compound  symmetry  theory  volume [Å³ per atom]
LaPtAl₃  I4mm  DFT-PBEsol  20.0